Cu2AlGaS4 (space group I-4) was studied in PBE, where its V/N equals 19.0 Å^3/atom.
Within PET-OMAD-S+D3(BJ) (machine-learned potential), ZrSiTe (space group P4/nmm) (-3% [110] uniaxial strain, lateral dimensions fixed) is found to have a strain energy of 15.03 meV/atom and an applied uniaxial stress (σ > 0 for tension) of -8.622 GPa.
Within rev-vdW-DF2, HgZnTe2 (space group R3m) (+2% biaxial strain in the (0001) plane) is found to have a strain energy of 5.938 meV/atom and an average in-plane stress (tensile positive) of 1.376 GPa.
InTe$_2$ (space group P-3m1) ((001) plane strained biaxially by +2%, remaining dimensions unchanged) was studied in r2SCAN, where its electronic density of states near the Fermi level (within about 0.2 eV) equals 0.578 states/eV per atom.
SnGeSi (space group Cm) (+0.8% biaxial strain in the (001) plane) was studied in PBE, where its longest Si–X distance (X = first-shell neighbor) equals 2.633 Å and its relative change in the (001) interplanar spacing equals -0.480 %.
Mg$_2$ZnO$_3$ (space group P-6m2) was studied in PBE, where its hole effective mass (harmonic mean over directions) equals 1.758 m0.
InGa$_2$Al$_3$P$_6$ (space group Cm) (+1.6% [001] uniaxial strain) was studied in PBEsol, where its longest P–X distance (X = first-shell neighbor) equals 2.534 Å and its mean strain normal to the load axis equals -0.522 %.
GeSn3S5Se3 (space group Pm) (+1.6% biaxial strain in the (001) plane, other dimensions held) was studied in LDA (remark: doubtful: the k-points may have missed a band edge, or a crossing of bands), where its hole effective mass (harmonic mean over directions) equals 0.631 m0.